{"formula": "Sc2SrS3O", "sg": "Cmc21, #36", "case": "+1.5% isotropic strain within the (001) plane", "xc": "PBEsol", "theoretical direct band gap [eV]": 1.116}
{"formula": "Pb2Sn2SSe3", "sg": "P3m1, #156", "case": "pressure: 4.5 GPa", "xc": "GW (G₀W₀@HSE06)", "theoretical direct band gap [eV]": 0.792}
{"formula": "fcc Ar", "sg": "Fm-3m", "case": "at 6 GPa", "xc": "DD-r2SCANH", "theoretical direct band gap [eV]": 14.26, "measured": "Ar (solid, Fm-3m) at ambient pressure: band gap = 14.16 eV (4.2 K, exciton absorption series limit)"}
{"formula": "sodium oxide (Na2O)", "sg": "Fd-3m, #227", "case": "(111)-plane biaxial strain: +2%, cell clamped out of plane", "xc": "LDA", "theoretical direct band gap [eV]": 1.288}
{"formula": "magnesium hexafluorostannate (MgSnF6)", "sg": "R-3, #148", "xc": "GLLB-SC", "theoretical direct band gap [eV]": 9.711}
{"formula": "MoW3Se6Te2", "sg": "Pmm2, #25", "xc": "r2SCAN+rVV10", "theoretical direct band gap [eV]": 0.911}
{"formula": "Cu2ScYO4", "sg": "P-3m1, #164", "case": "-1.2% isotropic strain within the (0001) plane", "xc": "HSE06", "theoretical direct band gap [eV]": 3.996}
{"formula": "Zn2Cd5Se7", "sg": "R3m, #160", "case": "+1% isotropic strain within the (0001) plane", "xc": "HSE06", "theoretical direct band gap [eV]": 1.590, "ΔE vs. the undeformed cell [meV per atom]": 1.244, "average in-plane normal stress (+ tensile, − compressive) [GPa]": 0.911}